Calculated properties

TaW₂Mo₂(0001) (R3̄m, No. 166), d_slab = 13.7 Å by PET-OMAD-S (machine-learned potential) → surface energy 3.14 J/m^2
NiSn₆Bi(110) (C2/m, No. 12), d_slab = 17.1 Å by SevenNet-l3i5 (machine-learned potential) → surface energy 0.37 J/m^2
Y₆PtZn₅(010) (Cmmm, No. 65), d_slab = 14.9 Å by PET-MAD-S 1.6 (machine-learned potential) → surface energy 1.16 J/m^2
LuInO3 (Pnma), (100) surface, 11.4 Å film by vdW-DF2 (remark: doubtful: it includes the strain energy of another functional's geometry) → surface energy 1.26 J/m^2
Au₂Ag₇Ga₂(110) (C2/m, No. 12), d_slab = 9.3 Å by DFT (PBEsol) → surface energy 0.98 J/m^2
fluorite-type AuAl₂(311), d_slab = 5.4 Å by DFT (PBEsol) → surface energy 1.56 J/m^2
CaPd2Sn (Pmmn), (001) surface, 10.6 Å film by hybrid DFT (HSE06) (remark: doubtful: it includes the strain energy of another functional's geometry) → surface energy 0.58 J/m^2
BNbO₄(110) (F4̄3m, No. 216), d_slab = 13.4 Å by DFT (r2SCAN) → surface energy 1.71 J/m^2
WPd3 (I4/mmm), (100) surface, 3.8 Å film by TM (remark: doubtful: it includes the strain energy of another functional's geometry) → surface energy 2.48 J/m^2
U₂PN₂(112̄0) (P3̄m1, No. 164), d_slab = 5.6 Å by DFT (LDA) (remark: doubtful: it includes the strain energy of another functional's geometry) → surface energy 1.96 J/m^2
BaLaTe₂(101̄0) (R3̄m, No. 166), d_slab = 6.7 Å by DFT (r2SCAN) → surface energy 0.78 J/m^2
Cu3Ge (P63/mmc), (0001) surface, 12.5 Å film by PBEsol+D3(BJ) (remark: doubtful: it includes the strain energy of another functional's geometry) → surface energy 1.99 J/m^2
ordered Sr₀.₅Ca₁.₅Ge(010) (Pmc2₁, No. 26), d_slab = 9.0 Å by DFT (PBEsol) → surface energy 0.67 J/m^2
RbGdO₂(112̄0) (R3̄m, No. 166), d_slab = 5.3 Å by DFT (PBEsol) → surface energy 1.08 J/m^2
ordered Cd₀.₅Hg₀.₅S₀.₂₅Te₀.₇₅(112̄0) (R3m, No. 160), d_slab = 4.5 Å by r²SCAN+SOC (remark: doubtful: it includes the strain energy of another functional's geometry) → surface energy 0.15 J/m^2
VZrCN(112̄0) (R3̄m, No. 166), d_slab = 4.6 Å by DFT (LDA) (remark: doubtful: it includes the strain energy of another functional's geometry) → surface energy 3.07 J/m^2